Within BEEF-vdW, ZrMo3S6Te2 (space group P3m1, trigonal) is found to have a density of states within about 0.4 eV of the Fermi level of 0.241 states/eV per atom and a largest spin moment on one atom of 0.039 μB.
Within LAK, ScRhGa (space group P-6m2, hexagonal) is found to have an energy of formation of -0.83 eV per atom.
BeZn4Te5 (space group I-4m2, tetragonal) was studied in DFT (PBEsol), where its lowest optical phonon at the zone centre (negative if imaginary) equals 43.37 cm⁻¹, its mean electronic relative permittivity equals 8.711, its mean lattice thermal conductivity at 300 K equals 14.12 W/(m K), its lattice thermal conductivity across the c axis at 300 K equals 15.90 W/(m K), its mean lattice thermal conductivity at 300 K with a single isotope of each element equals 14.67 W/(m K) and its long-wavelength refractive index (mean over directions) equals 2.951.
RhCu5 (space group R32, rhombohedral) was studied in HSE12s+SOC, where its density of states within about 0.2 eV of the Fermi level equals 0.286 states/eV per atom.
CaMgVI6 (space group P312, trigonal) (-1% biaxial strain parallel to (0001)) was studied in HSE06+D3, where its strain normal to the (0001) plane equals 0.552 %.
Within hybrid DFT (HSE06), LaYGaSn (space group Amm2, orthorhombic) is found to have a bulk modulus of 64 GPa.
Ca2ZnO2ClBr (space group I4mm, tetragonal) was studied in GAM, where its bulk modulus equals 35 GPa.
La2SSe2 (space group Immm, orthorhombic) was studied in DFT (r2SCAN), where its density equals 4.597 g/cm³, its mean distance to the nearest neighbour equals 2.968 Å, its lattice constant a equals 4.268 Å, its lattice constant b equals 5.894 Å, its lattice constant c equals 13.44 Å and its mean distance from the La site to its 6 nearest neighbours equals 2.980 Å.
Within DFT-LDA, In4PAsSb2 (space group P-42m, tetragonal) (remark: doubtful: it includes the strain energy of another functional's geometry) is found to have an energy of formation of -0.10 eV per atom.
Cs2MnCl4Br2 (space group I4/mmm, tetragonal) was studied in PET-OMat-S (machine-learned potential), where its lowest optical phonon at the zone centre (negative if imaginary) equals 34.48 cm⁻¹.
Within TM, Ta4CuGa (space group I422, tetragonal) (remark: doubtful: it includes the strain energy of another functional's geometry) is found to have an energy of formation of -0.16 eV per atom.
AgIn3As2Te2 (space group P-4m2) was studied in HSE12, where its calculated band gap equals 0.70 eV.
Within optPBE-vdW, Bi3ScSe3Te3 (space group R3m, rhombohedral) is found to have an energy of formation of -0.56 eV per atom.
Within hybrid DFT (HSE06), Hf2ZrVN4 (space group Pmmm, orthorhombic) (lattice fixed to that of Hf2ZrTiN4) is found to have a net moment of 0.26 μB per atom.
Experiment gives unstrained Te (P3121) a band gap of 0.33 eV (298 K). Te (space group P3_121, trigonal) (uniaxially strained by +1% along [0001]) was studied in QSGW, where its calculated smallest direct gap equals 1.097 eV.
BiAsSe3 (space group R3m, rhombohedral) was studied in MACE-MPA-0+D3(BJ) (machine-learned potential), where its lowest optical phonon at the zone centre (negative if imaginary) equals 54.10 cm⁻¹.